Computed values

Formula & Case & Method & Ru-Cl distance (bond that the reaction breaks) [Å] & Ru-Cl Mayer bond order (bond that the reaction breaks) & Ru-Si distance (bond that the reaction forms) [Å] & Ru-Si Mayer bond order (bond that the reaction forms) & Si-Cl distance (bond that the reaction forms) [Å] & Si-Cl Mayer bond order (bond that the reaction forms) \\
\hline
transition state for the insertion reaction RuCl2(CO)3 + SiCl2 → Ru(SiCl3)Cl(CO)3 in the gas phase & singlet path, step 2 of 2 & ωB97X-V & 3.30 & 0.10 & 2.30 & 0.97 & 2.06 & 1.13 \\